DFT results

According to r2SCAN+rVV10, a surface O atom (bonded to Ga, and to Zr of the adsorbate; 1.1 Å above the adsorbate-free surface's top heavy atom) beside reacted ZrCl4 (split into Cl3Zr (on Ga and O) and Cl (on Ga)) on pristine β-Ga2O3(010) (coverage 0.73 per nm²) (remark: the surface is metastable, as it has a lower form; other products may be lower) has a bond length O-Ga of 1.80 Å and a bond length O-Zr (to the adsorbate) of 1.94 Å.